crystal; space group; case; theory; remark; cell volume per atom [Å³/atom]
Au3 Bi3 Se1 Te5; Cm; -; HISS; doubtful: the cells may differ in a second way, such as a distortion that only some of them made, so their differences needn't come from the stated change; 30.6
TaRu₂RhAl₂ intermetallic; P4mm; -; r2SCAN; -; 14.3
ordered Hf₀.₅Zr₀.₅NiSi₂; P4mm; at 4 GPa; r2SCAN; -; 14.6
sodium calcium hafnium telluride (Na₂CaHfTe₄); P2/m; +1% biaxial strain in the (010) plane; HSE06; -; 31.1
TaMo₃ intermetallic; Immm; +1% uniaxial strain along [001]; PET-OMAD-S (machine-learned potential); -; 15.9
ordered MoS₀.₅Se₁.₅; Cm; at 1 GPa; rev-vdW-DF2; -; 19.9
C₂H₆Cu; P2₁/c; -; HSE06+D3(BJ); -; 7.5
Ag1 In1 Se1 Te1; R3m; -1.2% biaxial strain in the (0001) plane; MACE-MPA-0 (machine-learned potential); -; 31.9